formula & symmetry & system & functional & remark & result & experiment \\
\hline
RuAl3Co2 & P3m1, trigonal & - & r2SCAN meta-GGA & - & mass per unit volume 6.106 g/cm³; average nearest-neighbor distance ⟨dNN⟩ 2.555 angstrom; lattice parameter a 2.739 angstrom; lattice constant c 12.55 angstrom; mean Al-site bond distance (CN = 12) 2.730 angstrom & - \\
Y3Ga7 & Cmmm, orthorhombic & - & r2SCAN meta-GGA & - & mass per unit volume 6.221 g/cm³; average nearest-neighbor distance ⟨dNN⟩ 2.930 angstrom; lattice parameter a 4.253 angstrom; b-axis length 21.98 angstrom; lattice constant c 4.311 angstrom; mean radius of the first coordination shell around the gallium site 2.990 angstrom & - \\
Rb2LiAsF6 & Fm-3m, cubic & ε_[001] = -1.2%, uniaxial & HSE06 hybrid DFT & - & mass per unit volume 4.066 g/cm³; average nearest-neighbor distance ⟨dNN⟩ 2.248 angstrom; shortest As nearest-neighbour distance 2.061 angstrom; longest As–neighbour distance in the first coordination sphere 2.061 angstrom; average strain perpendicular to the loading direction 0.531 % & - \\
Sn3HgSTe3 & R3m & - & DFT (PBEsol) & - & mass per unit volume 7.217 g/cm³; average nearest-neighbor distance ⟨dNN⟩ 2.999 angstrom; lattice parameter a 4.338 angstrom; lattice constant c 41.16 angstrom; mean Sn-site bond distance (CN = 6) 3.038 angstrom & - \\
HfV2N3 & P2_1/m, monoclinic & - & DFT (PBEsol) & - & mass per unit volume 9.327 g/cm³; average nearest-neighbor distance ⟨dNN⟩ 2.023 angstrom; lattice parameter a 5.298 angstrom; b-axis length 2.973 angstrom; lattice constant c 7.288 angstrom; conventional unit cell angle β 90.55 ° & - \\
Ta2RuGe2 & P4/mbm, tetragonal & - & r2SCAN meta-GGA & - & mass per unit volume 12.70 g/cm³; average nearest-neighbor distance ⟨dNN⟩ 2.521 angstrom; lattice parameter a 6.202 angstrom; lattice constant c 4.134 angstrom; mean Ta-site bond distance (CN = 15) 3.001 angstrom & - \\
InAu2Sb & P2_1/m, monoclinic & P21/m ordered phase, 60% dissimilar pairs & r2SCAN meta-GGA & - & mass per unit volume 11.89 g/cm³; average nearest-neighbor distance ⟨dNN⟩ 2.810 angstrom & - \\
CoPtFe6 & P-6m2, hexagonal & - & r2SCAN meta-GGA & not the ground state & mass per unit volume 9.734 g/cm³; average nearest-neighbor distance ⟨dNN⟩ 2.537 angstrom; lattice parameter a 5.122 angstrom; lattice constant c 4.424 angstrom; mean Fe-site bond distance (CN = 12) 2.612 angstrom & - \\
carbon diselenide (CSe2) & Pa-3, cubic & - & HSE06+D3 & - & mass per unit volume 2.726 g/cm³; average nearest-neighbor distance ⟨dNN⟩ 1.687 angstrom; lattice parameter a 7.453 angstrom; shortest distance between carbon and a neighbouring atom 1.687 angstrom & - \\
Mg4Au3Ga & R-3m, rhombohedral & - & r2SCAN meta-GGA & - & mass per unit volume 8.931 g/cm³; average nearest-neighbor distance ⟨dNN⟩ 2.804 angstrom; lattice parameter a 4.633 angstrom; lattice constant c 22.75 angstrom; mean Ga-site bond distance (CN = 14) 3.025 angstrom & - \\
Sc2GeI2 & R-3m, rhombohedral & - & r2SCAN+D3(BJ) & - & mass per unit volume 4.901 g/cm³; average nearest-neighbor distance ⟨dNN⟩ 2.830 angstrom; lattice parameter a 3.995 angstrom; lattice constant c 30.61 angstrom; mean I-site bond distance (CN = 3) 2.987 angstrom & - \\
SrCd3Ga2 & P6/mmm, hexagonal & - & r2SCAN meta-GGA & - & mass per unit volume 6.588 g/cm³; average nearest-neighbor distance ⟨dNN⟩ 2.951 angstrom; lattice parameter a 6.053 angstrom; lattice constant c 4.483 angstrom; mean Cd-site bond distance (CN = 8) 2.934 angstrom & - \\
C6Br6 & P2_1/c, monoclinic & - & r2SCAN+D3(BJ) & - & mass per unit volume 3.511 g/cm³; average nearest-neighbor distance ⟨dNN⟩ 1.639 angstrom; lattice parameter a 6.578 angstrom; b-axis length 6.223 angstrom; lattice constant c 12.75 angstrom; conventional unit cell angle β 91.84 ° & - \\
ordered Ta0.5Nb1.5AsBi & Cm, monoclinic & - & r2SCAN meta-GGA & - & mass per unit volume 10.58 g/cm³; average nearest-neighbor distance ⟨dNN⟩ 2.677 angstrom; lattice parameter a 12.59 angstrom; b-axis length 3.616 angstrom; lattice constant c 7.373 angstrom; conventional unit cell angle β 106.1 ° & - \\
SrY2Se4 & P2/m, monoclinic & - & HSE06 hybrid DFT & - & mass per unit volume 4.551 g/cm³; average nearest-neighbor distance ⟨dNN⟩ 2.878 angstrom; lattice parameter a 7.044 angstrom; b-axis length 4.175 angstrom; lattice constant c 7.558 angstrom; conventional unit cell angle β 107.4 ° & SrY2Se4 (CaFe2O4 type, Pnma): density = 5 g/cm³ (X-ray density) \\
BaAg2TiTeS2Se & P1, triclinic & - & DFT (PBEsol) & - & mass per unit volume 5.377 g/cm³; average nearest-neighbor distance ⟨dNN⟩ 2.521 angstrom; lattice parameter a 6.341 angstrom; b-axis length 6.402 angstrom; lattice constant c 6.568 angstrom; mean Ti-site bond distance (CN = 4) 2.396 angstrom & - \\
Pb2SnZr3O9 & P4/mmm & - & r2SCAN meta-GGA & - & mass per unit volume 7.323 g/cm³; average nearest-neighbor distance ⟨dNN⟩ 2.249 angstrom; lattice parameter a 4.157 angstrom; lattice constant c 12.47 angstrom; mean Zr-site bond distance (CN = 6) 2.079 angstrom & - \\
Ag2CuSn2 & I4/mmm, tetragonal & - & r2SCAN meta-GGA & - & mass per unit volume 8.563 g/cm³; average nearest-neighbor distance ⟨dNN⟩ 2.827 angstrom; lattice parameter a 3.100 angstrom; lattice constant c 20.85 angstrom; mean Sn-site bond distance (CN = 13) 3.347 angstrom & - \\
AgAu3Ge & C2/c, monoclinic & - & DFT (PBEsol) & - & mass per unit volume 15.00 g/cm³; average nearest-neighbor distance ⟨dNN⟩ 2.836 angstrom; lattice parameter a 4.959 angstrom; b-axis length 14.45 angstrom; lattice constant c 4.968 angstrom; conventional unit cell angle β 106.3 ° & - \\
Cs2CuRhF6 & Fm-3m & - & HSE06 hybrid DFT & - & mass per unit volume 5.548 g/cm³; average nearest-neighbor distance ⟨dNN⟩ 2.254 angstrom; lattice parameter a 8.680 angstrom; mean Cu-site bond distance (CN = 6) 2.331 angstrom & - \\
CsYS2 & P6_3/mmc, hexagonal & - & DFT (PBEsol) & - & mass per unit volume 4.259 g/cm³; average nearest-neighbor distance ⟨dNN⟩ 2.914 angstrom; lattice parameter a 4.034 angstrom; mean Y-site bond distance (CN = 6) 2.748 angstrom & - \\
Y6CAs2S3 & C2/m, monoclinic & - & r2SCAN meta-GGA & - & mass per unit volume 5.031 g/cm³; average nearest-neighbor distance ⟨dNN⟩ 2.684 angstrom; lattice parameter a 17.23 angstrom; b-axis length 3.914 angstrom; lattice constant c 7.956 angstrom; conventional unit cell angle β 103.1 ° & - \\
Zr8V3CrIr4 & Pm-3m, cubic & - & r2SCAN meta-GGA & - & mass per unit volume 9.877 g/cm³; average nearest-neighbor distance ⟨dNN⟩ 2.831 angstrom; lattice parameter a 6.591 angstrom; mean Zr-site bond distance (CN = 8) 2.854 angstrom & - \\
ordered Sn0.5Ge0.5Se & Fd-3m, cubic & - & r2SCAN meta-GGA & - & mass per unit volume 5.895 g/cm³; average nearest-neighbor distance ⟨dNN⟩ 2.877 angstrom; lattice parameter a 11.63 angstrom & - \\